DFT results

Task: estimate the DFT-PBE result for a (0001) film of NbSi2 (about 9 Å thick, with Ta for the outermost Nb).
Answer: electron work function 4.14 eV

Task: estimate the PET-OMat-S (machine-learned potential) result for the Sr_La defect in LaY3Se4 (space group Pm-3m) (1 of 4 replaced).
Answer: substitution energy E_sub 0.10 eV

Q: What does DFT-PBEsol give for Cr2SbTe (space group P-6m2)?
A: The volume is 20.1 A^3/atom.

Q: What does DFT-PBE give for TaNb2P3 (space group Fdd2)?
A: The computed gap between the highest occupied and lowest unoccupied levels is 0.000 eV.

Q: What does PBE+D3(BJ) give for a two-dimensional (2D) nanosheet of Bi2Sb2S3Te3?
A: The computed maximum gap around the Fermi energy is 0.749 eV and the computed gap between the highest occupied and lowest unoccupied levels is 0.749 eV.

Task: estimate the revPBE result for the (001) surface of rock-salt TiC (space group Fm-3m) (12.9 Å film).
Answer: D(E) averaged from about 0.2 eV below to about 0.2 eV above E_F 0.142 states/eV per atom

Q: What does HSE06@PBE give for a two-dimensional (2D) nanosheet of Hf3ZrSe8 (space group P-3m1) (2-layer slab)?
A: The computed band gap is 1.15 eV.

Task: estimate the EAM (force field) result for FePtNi (space group P3m1).
Answer: volume 12.1 A^3/atom

Task: estimate the GLLB-SC result for cubic strontium fluoride.
Answer: computed smallest valence-to-conduction band gap at the same k-point 12.70 eV

Task: estimate the DFT-PBE result for a (100)-oriented ZrTiSi2 surface (space group Pmn21) (5.5 Å slab).
Answer: electron work function 3.87 eV

Q: What does DFT-PBEsol give for Mg2Hg6SeSTe6 (space group R3m)?
A: The enthalpy of formation is -0.32 eV per atom.

Q: What does DFT-PBEsol give for a (001) film of NiGe (about 9 Å thick)?
A: The electron work function is 4.55 eV.